DFT results

Crystal  Functional  Remark  Result
amorphous Y0.6Hf0.4O1.7 on GaN  r2SCAN with hybrid band edges  a learned potential made the glass; this method failed a lab check: barrier for electrons  electron tunneling barrier 1.70 eV
NbN (100) [Fm-3m] on a PrOI (001) [P4/nmm] substrate  r2SCAN+rVV10 with HSE06 band edges  this method failed a lab check: a barrier's change between two metals on one substrate; 4f levels left out  Schottky barrier Φn 0.686 eV; Schottky barrier Φp 3.63 eV